Calculated properties

Q: What does r2SCAN+rVV10 give for a surface Co atom (bonded to 9 Co, and to Cl of the adsorbate; 0.1 Å above the adsorbate-free surface's top heavy atom; one of 4 alike) beside intact adsorbed TaCl5 on clean (0001) surface of cobalt (θ = 1.19 nm⁻²)?
A: The shortest bond length Co-Co is 2.42 Å, the longest bond length Co-Co is 2.50 Å and the bond length Co-Cl (to the adsorbate) is 2.42 Å.